La₄Pt₄Bi₃Sb in No. 44; MACE-MPA-0 (machine-learned potential); volume: 26.9 Å3/atom
MgZn₃Zr₄Rh₄ in No. 107, -1.6% strain applied along the [001] axis; r2SCAN (remark: without LO-TO splitting); ω_max(Γ): 324 cm-1
zinc blende Sn₀.₅Si₀.₅; PET-MAD-S 1.6 (machine-learned potential); volume: 27.4 Å3/atom
V₂CuSi in No. 123; HSE06; stiffness matrix element C33: 336.6 GPa; stiffness matrix element C44: 132.7 GPa; VRH Poisson's ratio: 0.365